SiC (space group P63mc), 4H polytype, in shear on (0001) along [1-100], other stresses relaxed by r2SCAN → strain normal to the shear plane at 21% shear strain 0.6 %, strain normal to the shear plane at 24.5% shear strain 0.6 %, strain normal to the shear plane at 28% shear strain 0.6 %, strain normal to the shear plane at 28.9% shear strain 0.6 %, strain normal to the shear plane at 29.3% shear strain 0.6 %
C (carbon) (space group Fd-3m, no. 227), under a constant hydrostatic pressure of 8 GPa, in shear on (111) along [11-2], other stresses relaxed, stress and strain counted from the hydrostatic state by r2SCAN → strain normal to the shear plane at 34.1% shear strain 3.0 %
CoSi2 (cobalt disilicide) (space group Fm-3m, no. 225), fluorite-type structure, in shear on (001) along [110], other stresses relaxed by r2SCAN → strain normal to the shear plane at 1.4% shear strain 0.0 %, strain normal to the shear plane at 3.5% shear strain -0.1 %, strain normal to the shear plane at 7% shear strain -0.3 %, strain normal to the shear plane at 10.5% shear strain -0.8 %
RuAl (space group Pm-3m), in shear on (110) along [1-10], other stresses relaxed by r2SCAN → strain normal to the shear plane at 1.4% shear strain 0.0 %, strain normal to the shear plane at 3.5% shear strain 0.0 %, strain normal to the shear plane at 7% shear strain 0.2 %, strain normal to the shear plane at 10.5% shear strain 0.5 %, strain normal to the shear plane at 14% shear strain 0.9 %, strain normal to the shear plane at 17.5% shear strain 1.5 %